We ran rev-vdW-DF2//r2SCAN+rVV10 on the etch step (*NH)(*O)2SiF + H2O(g) → (*NH)(*O)SiF(OH) + *OH (H2O breaking the Si-O back bond; NH in place of one of the site's O neighbours) on SiO2(101) surface in the α-cristobalite phase with a silanol number of 4.9 OH/nm² (single silanols) (1.63 nm² cell) (remark: r2SCAN+rVV10 missed its lab check on barriers; a higher saddle may lie on the way) and found that its ΔE‡ relative to the adsorbed reactants is 1.67 eV, its TS energy relative to isolated reactants is 1.03 eV and its reverse activation energy is 1.05 eV.

When gaseous TiI4 (name: titanium tetraiodide) is calculated with ωB97X-D3(BJ), the zero-point energy correction is 0.097 eV, the harmonic frequency of the softest vibrational mode is 50 1/cm and the highest harmonic vibrational frequency is 363 1/cm.

We ran r²SCAN on a Zn atom (bonded to 5 O at 1.99 to 2.19 Å) in InGaZnO4 quenched into the amorphous state at 3 K ps⁻¹ (defect-free, quenched sample 8) (remark: such values missed their lab check; a learned potential made the glass) and found that its QCC C_Q for Zn-67 is -16.5 MHz and its η (EFG) is 0.79.

When θ-CuAl2(001) slab with Al termination and a CH3O adsorbate layer (1.46 nm² cell) is calculated with rev-vdW-DF2 (remark: the surface itself rearranges; may be far too high, as forms that rebuild the surface were set aside), the Φ at 9.6 adsorbates per nm² is 1.93 eV, the Φ at 10.9 adsorbates per nm² is 2.39 eV and the Δq_Bader per adsorbate (mean, negative for electron gain) at 10.9 nm⁻² is -0.91 e.

We ran optB88-vdW//rev-vdW-DF2 on the reaction CN* → C* + N* on Si-terminated PtSi(011) (axes b < a < c) (remark: the same calculation in rev-vdW-DF2 missed its lab check; the surface itself rearranges; a much lower path may exist) and found that its transition-state energy relative to the adsorbed reactant is 3.58 eV.

When a C dangling bond (backed by three Si) near the interface of SiO2 on the polar faces of 4H-SiC (0.8 Å into the 4H-SiC from interface 2, the C face, (000-1), of 4H-SiC against SiO2, total charge 0, reaction: C-H + H′2 → C-H′ + HH′) is calculated with r2SCAN + harmonic transition-state theory (remark: one path at one site in one model; only H's modes are counted; no tunnelling; the same calculation in HSE06 missed its lab check), the kH/kD for the forward reaction at 125 °C is 2.2, the kH/kD for the forward reaction at 400 °C is 2.0, the ratio of reverse rate constants for H and D, kr(H)/kr(D), at 125 °C is 2.2 and the ratio of reverse rate constants for H and D, kr(H)/kr(D), at 400 °C is 2.0.

When Ni1 Si1 in Pnma (0.2 at.% excess Si) is calculated with PBEsol + dilute-defect thermodynamics (remark: the same calculation in r2SCAN missed its lab check on diffusion in compounds), the Q_eff (Si vacancy, ∥ c, 300 °C), formation plus migration is 4.35 eV, the apparent activation energy for diffusion parallel to c by the Ni interstitial mechanism at 300 °C, formation and migration energies combined is 4.48 eV and the apparent activation energy for diffusion parallel to c by the Si interstitial mechanism at 300 °C, formation and migration energies combined is 2.81 eV.

We ran transition-state theory on rev-vdW-DF2//r2SCAN+rVV10 on the reaction AlMe3 → AlMe2* + Me* (AlMe3 = trimethylaluminium) on bare TiN(100) (1.16 nm² cell, gas at 10 Pa) (remark: this method missed its lab check on sticking probabilities; the product can fall back, so it assumes a further step that takes 1 s; with estimated vibrations) and found that its log10 of the net turnover frequency in s⁻¹ at 150 °C, neglecting competing reactions is -13.2, its log10 of the net turnover frequency in s⁻¹ at 250 °C, neglecting competing reactions is -10.8, its log10 of the net turnover frequency in s⁻¹ at 350 °C, neglecting competing reactions is -10.4 and its log10 of the net turnover frequency in s⁻¹ at 450 °C, neglecting competing reactions is -11.0.

We ran LAK on r2SCAN geometries on an H atom (of a hydroxyl; nearest O at 0.979 and 2.06 Å; its O has Zn at 2.03 Å (which has 4 O), Zn at 2.05 Å (5 O), In at 2.26 Å (5 O)) at interstitial H (charge +1; as a hydroxyl; nearest metals Zn at 2.3 Å, Zn at 2.4 Å, Zn at 2.4 Å, In at 2.5 Å and Ga at 3.0 Å) in amorphous In-Ga-Zn oxide (In:Ga:Zn = 4:2:3) (remark: such values missed their lab check, which had only other elements; a learned potential made the glass) and found that its ²H NMR quadrupolar coupling parameter C_Q is 0.251 MHz and its η (EFG) is 0.02.

We ran ωB97X-D3(BJ) on TS(MoO2Cl2 + NH3 → MoO(NH2)(OH)Cl2, gas-phase addition) (singlet path) and found that its unsigned imaginary frequency νi is 1196 1/cm and its Hirshfeld charge of the first reactant fragment is -0.06 e.

We ran r2SCAN+rVV10 on the reaction Ru(tmm)(CO)3 → Ru(tmm)(CO)2* + CO* (Ru(tmm)(CO)3 = tricarbonyl(trimethylenemethane)ruthenium) at a full inhibitor layer of isopropanol (bound by iPrOH → C3H7O* + ½ H2; 3.8 per nm²) on bare ruthenium(0001) (1.57 nm² cell) (remark: not checked against measurements; the inhibitors move aside, over an unknown barrier) and found that its energy of the adsorbed products relative to the separated reactants is -2.31 eV.

When gaseous [Ti(SMe)4]2 is calculated with PBE0-D3(BJ), the electric dipole moment is 3.54 D, the highest occupied molecular orbital eigenvalue, ε_HOMO is -6.36 eV, the calculated HOMO–LUMO gap is 3.72 eV, the vibrational zero-point energy is 830.4 kJ mol⁻¹, the molar entropy under standard conditions of pressure, 298 K is 852 J/(mol K) and the harmonic wavenumber of the strongest infrared band is 412 1/cm.

We ran r2SCAN+rVV10 on layered hexagonal (held flat) ZnO (clamped to the wurtzite phase's (0001) plane at -1% biaxial strain) and found that its unit-cell volume per cation site is 21.65 Å^3, its c/a ratio is 1.536 and its σ∥ (mean in-plane stress, tensile positive) is -26.8 GPa.

We ran LC-ωPBE-D3(BJ)/SMD//B3LYP-D4 on the aqueous oxidation of the Si-Si bond of SiH2(OH)-Si(OH)3 (a cluster model of silicon) by peracetic acid (3 further explicit waters, etchant at 1 mol/L, multistep oxidation) (remark: this method missed its lab check; the change with temperature is unreliable) and found that its log10 of the pseudo-first-order Eyring rate constant per bond in s⁻¹ at 80 °C and 1 mol/L etchant is -0.6.

We ran scalar-relativistic PBE0 on the He–Lu pair (neutral atoms, isolated) (lowest electronic state found, relative to the separate atoms) (remark: not checked against measurements) and found that its E_int at R = 2.4 Å is 0.255 eV, its E_int at R = 2.6 Å is 0.175 eV, its E_int at R = 2.8 Å is 0.117 eV, its E_int at R = 3 Å is 0.075 eV and its E_int at R = 3.25 Å is 0.040 eV.

When cobalt on the zirconium site in monoclinic ZrO2 in P2_1/c (net spin 4 μB at charge -1 and 3 μB at charge -2) is calculated with HSE06 (remark: such energies were too low in their lab check), the photon energy of vertical emission on electron capture at charge -1, if radiative is 2.20 eV and the vertical optical ionization energy, electron to the conduction band, initial charge state -2 is 4.17 eV.

We ran ωB97M-V//ωB97X-D3(BJ) on PdF3⁺ formation from gas-phase PdF4 (e⁻ + PdF4 → PdF3⁺ + F + 2e⁻) (remark: not checked against measurements; a ground state's spin is unsure) and found that its thermochemical threshold Eth(0 K) is 13.96 eV.

We ran rev-vdW-DF2 on PH3 adsorbed on the clean W(110) surface (coverage 0.88 per nm², reacted: split into PH (on W) and 2 × H (on W), 2 P-H bonds opened) (remark: the same calculation in r2SCAN+rVV10 missed its lab check; other products may be lower) and found that its reactive chemisorption energy, gas-phase reference (negative = exothermic) is -3.88 eV.

When the Rh(111)/Si-terminated 3C-SiC(111) coincidence interface containing Co (substituting on the most compressed Rh site, one solute atom per 0.75 nm², matched at 4:3 surface cells, rotated by 30°, SiC strained by 0.7% and 0.7%) is calculated with r²SCAN (remark: not checked against measurements; an idealized interface, with no sites tried inside the SiC), the energy change on moving the solute from a substitutional site in bulk Rh to the segregation site is -0.07 eV.

We ran r2SCAN+rVV10 with PBEsol's Born charges and ε∞ on Ca2 O4 Zr1 in Pbca and found that its static εr (at 0 K) is 20.

When gadolinium-doped wurtzite GaN (33.3% of cation sites) ((0001) film at +1% biaxial strain, one quasi-random Ga32Gd16N48 cell) is calculated with LDA (remark: the same calculation in r2SCAN+rVV10 missed its lab check), the ε∞,⊥ is 6.79 and the electronic contribution-only relative permittivity ε∞,33, 3 ∥ c is 6.79.

We ran harmonic transition-state theory on rev-vdW-DF2 on the reaction cyclo[CH(SiH)CHCHCHCH]* → cyclo[CH(Si)CHCHCHCH]* + H* on Si-terminated C49-TiSi2(021) (axes a < c < b) (remark: this method missed its lab check on barriers) and found that its log10 of the forward rate coefficient in s⁻¹ at 200 °C is 8.8, its log10 of the forward rate coefficient in s⁻¹ at 300 °C is 9.9, its log10 of the forward rate coefficient in s⁻¹ at 400 °C is 10.7 and its log10 of the reverse reaction rate per site in s⁻¹ at unit coverages and 300 °C is 7.1.

We ran transition-state theory on RPBE//r2SCAN+rVV10 on the reaction Si2H6(g) → SiH3* + SiH3* (dissociative adsorption) at the two atoms of one dimer (bare Ge and bare Ge) on Si(001)-(2×1):H surface, apart from the reacting sites (2.36 nm² cell) (remark: r2SCAN+rVV10 missed its lab check on barriers) and found that its log10 of the rate in s⁻¹ per unoccupied site for gas-phase reactant at 1 Torr crossing the barrier at 400 °C is -6.6, its log10 of the rate in s⁻¹ per unoccupied site for gas-phase reactant at 1 Torr crossing the barrier at 600 °C is -4.6, its log10 of the rate in s⁻¹ per unoccupied site for gas-phase reactant at 1 Torr crossing the barrier at 800 °C is -3.3 and its log10 of the rate in s⁻¹ per unoccupied site for gas-phase reactant at 1 Torr crossing the barrier at 1000 °C is -2.4.

We ran HSE06 ΔSCF on r2SCAN+rVV10 geometries on a surface N atom (bonded to 2 H and Si, and to Ga of the adsorbate; donating an H bond to N; level with the adsorbate-free surface's top heavy atom) beside intact adsorbed GaMe3 on β-Si3N4(0001) termination carrying 6.0 NH2 + 6.0 NH per nm² (coverage 0.67 per nm²) (remark: its lab check passed, but had no case like this) and found that its N 1s XPS peak position on a binding-energy scale zeroed at the adsorbate-free surface's vacuum level and calibrated with one measured line is 402.57 eV and its ΔBE(N 1s) vs. the substrate peak is 2.13 eV.